Relaxed structures from a DFT study of the gas-phase ligand exchange Ti(N(CH3)2)2Cl2 + SiH3N(CH3)2 → Ti(N(CH3)2)3Cl + SiH3Cl

They can include metastable forms and fragments. Learned potentials proposed many of the starting structures.

The reactants' complex (6 C, 2 Cl, 21 H, 3 N, 1 Si and 1 Ti atoms, singlet), relaxed in ωB97X-D3(BJ):
34
pbc="F F F"
Ti 0.582 -0.117 -0.311
C 2.864 -1.232 -1.478
H 2.921 -1.429 -2.565
H 3.648 -1.818 -0.964
H 3.093 -0.167 -1.322
N 1.548 -1.564 -0.963
C 1.197 -2.949 -1.173
H 1.917 -3.622 -0.67
H 0.194 -3.158 -0.78
H 1.204 -3.198 -2.251
C -0.936 -1.829 1.426
H -1.01 -2.908 1.199
H -0.01 -1.66 1.995
H -1.79 -1.556 2.073
N -0.932 -1.039 0.207
C -2.086 -1.25 -0.647
H -2 -0.647 -1.562
H -3.021 -0.969 -0.127
H -2.171 -2.312 -0.942
Cl 0.391 0.877 -2.37
Cl 2.079 0.373 1.374
C -1.715 2.137 -0.083
H -1.693 2.015 -1.176
H -2.36 1.357 0.346
H -2.153 3.121 0.158
N -0.348 2.008 0.46
C 0.479 3.151 0.019
H 0.099 4.106 0.427
H 1.514 3.006 0.357
H 0.471 3.209 -1.078
Si -0.433 1.989 2.238
H -0.776 0.64 2.732
H -1.559 2.902 2.599
H 0.793 2.531 2.851
